Simulation summary

When Ni3Si in Pm-3m (+6.75% shear strain between [110] and [001]) is calculated with r2SCAN, the mean density of states in a window of roughly ±0.2 eV centred on EF is 0.543 states/eV per atom, the Fermi-surface average of vF is 1.621 10⁵ m/s, the E(ε) − E(0) is 22.17 meV per atom and the shear stress is 10.14 GPa.
When Mn2CdSi in P4/mmm is calculated with PET-OMat-S (machine-learned potential), the elastic stiffness c44 is 65.39 GPa, the Voigt-Reuss-Hill Poisson ratio ν_VRH is 0.386, the longitudinal wave speed cL in a polycrystal is 4.534 km/s, the vt (polycrystal) is 1.955 km/s and the Debye temperature from elastic constants is 272.6 K.
We ran r2SCAN on cubic YOH in F-43m and found that its average high-frequency dielectric constant is 4.388, its isotropically averaged refractive index n(λ → ∞) is 2.095 and its optical birefringence (extraordinary minus ordinary) is 0.000.
We ran SCAN+rVV10 on Hf2PtNiGe2 in R3m and found that its directionally averaged hole effective mass (harmonic mean) is 0.542 m_0.
When MoAsP in C2/m is calculated with WC, the theoretical bandgap energy is 0.0 eV.
We ran HSE06 on La6IrO12 in R-3 (uniaxially strained by +0.8% along [0001]) and found that its theoretical bandgap energy is 2.3 eV.
We ran PBEsol on LaGaSe2 in Pmn21 (remark: without LO-TO splitting) and found that its highest-frequency Γ mode without LO–TO splitting is 226 cm-1.
We ran r2SCAN on CuPtSn8 in C222 and found that its volumetric mass density is 8.367 g/cm3, its average nearest-neighbor distance is 2.781 angstrom, its a-axis length is 6.385 angstrom, its b-axis length is 11.72 angstrom, its cell length c is 6.410 angstrom and its mean interatomic distance between platinum and its 8 nearest neighbouring atoms is 2.809 angstrom.